Calculated properties

the La-Ru-Cu compound La₃RuCu (space group C2/m) was studied in r²SCAN, where its resistivity times mean free path along worst axis equals 38.3 ×10⁻¹⁶ Ω m².
Within r²SCAN, the zirconium nickel silicide Zr₃Ni₄Si₄ (space group Immm) is found to have a resistivity times mean free path along worst axis of 98.2 ×10⁻¹⁶ Ω m².
the Hf-Ag-Au compound HfAgAu₂ (space group Pmmn) was studied in r²SCAN, where its resistivity times mean free path along worst axis equals 17.6 ×10⁻¹⁶ Ω m².
Within r²SCAN, SrMgAu4Zn2 (space group R-3m) is found to have a resistivity times mean free path along worst axis of 30.6 ×10⁻¹⁶ Ω m².